Computed values

Q: What does HSE06 hybrid DFT give for Co2NiSiGe (P-6m2) (at 3 GPa)?
A: The cell volume per atom is 12 Å³/atom.

Q: What does PBEsol+D3 give for hexagonal ZnSe (ε_biax = +2% in the (11-20) plane)?
A: The elastic strain energy is 6.099 meV/atom and the mean biaxial stress (tension positive) is 2.455 GPa.